{"formula": "V_O in a-InGaZnO4 (cooling rate 3 K/ps)", "case": "simulation cell of 168 atoms, sample ID 7, Fermi level at the conduction band bottom, energies vs. ½O2", "xc": "HSE06", "remark": "a learned potential made the glass; not checked against measurements", "formation energy of the energetically most favourable site, charge +2 [eV]": 2.70, "formation energy of the energetically most favourable site, charge 0 [eV]": 2.36}